Computed values

Task: estimate the LDA (VWN) result for BaAg2Si2 (space group I4/mmm) (+2% equibiaxial strain in (110)).
Answer: density of electronic states g(E) within roughly 0.2 eV on either side of the Fermi level 0.366 states/eV per atom

Q: What does LDA+U give for Mg2PdAg (space group P4/mmm) (remark: doubtful)?
A: The density of electronic states g(E) within roughly 0.2 eV on either side of the Fermi level is 0.342 states/eV per atom and the average vF is 8.833 10⁵ m/s.